DFT results

We ran r2SCAN+rVV10 with HSE06 band edges on Te vacancy in Al2TeSe2 [I41md] (in the growth that favours it most) (remark: further charges may be stable) and found that its formation energy in the +2 charge state with the Fermi level at the valence band maximum is 1.02 eV, its formation energy in the +1 charge state with the Fermi level at the valence band maximum is 1.71 eV, its formation energy in the 0 charge state with the Fermi level at the valence band maximum is 1.92 eV, its formation energy in the -1 charge state with the Fermi level at the valence band maximum is 4.33 eV and its formation energy in the -2 charge state with the Fermi level at the valence band maximum is 7.28 eV.
When fluorine incorporated on the oxygen sublattice in C12H12Br2CdN2O2 [P-1] (chemical potentials set by the host's decomposition products) is calculated with r2SCAN+rVV10 with HSE06 band edges, the formation energy in the +1 charge state with the Fermi level at the valence band maximum is 0.70 eV, the formation energy in the 0 charge state with the Fermi level at the valence band maximum is 2.58 eV and the formation energy in the -1 charge state with the Fermi level at the valence band maximum is 4.68 eV.
We ran r2SCAN with HSE06 band edges on magnesium incorporated on the gallium sublattice in defect chalcopyrite zinc gallium selenide (2c site (0, 0.5, 0.25), most favorable growth conditions for this defect) (remark: further charges may be stable) and found that its formation energy in the 0 charge state with the Fermi level at the valence band maximum is 1.11 eV and its formation energy in the -1 charge state with the Fermi level at the valence band maximum is 1.63 eV.
When bromine incorporated on the tellurium sublattice in Nb3Sb2Te5 [I-43m] (12d site (0.25, 0.5, 0), growth conditions most favorable to the defect) is calculated with r2SCAN with HSE06 band edges, the formation energy in the +1 charge state with the Fermi level at the valence band maximum is 0.47 eV and the formation energy in the 0 charge state with the Fermi level at the valence band maximum is 1.65 eV.